PbCd5Te5S in R3 by PBEsol+D3(BJ) => calculated energy gap 0.19 eV
Pb3Ge2Sn in Imm2 by HISS => calculated energy gap 0.00 eV
HfIrCu2 in P4/mmm by DFT (PBEsol) => calculated energy gap 0.00 eV
ScAl5N6 in P-4m2, (110)-plane biaxial strain: +0.8% by HSE06 hybrid DFT => calculated energy gap 3.83 eV